Simulation summary

[GGA-PBE] CoCu (space group P-6m2), (11-20) surface, 4.9 Å film: DOS within ~0.2 eV of E_F = 1.093 states/eV per atom, maximum local spin moment = 1.843 μB
[optB88-vdW] HfSi, (100)-oriented film, ~14 Å thick, outermost Hf replaced by Zr: DOS within ~0.2 eV of E_F = 0.613 states/eV per atom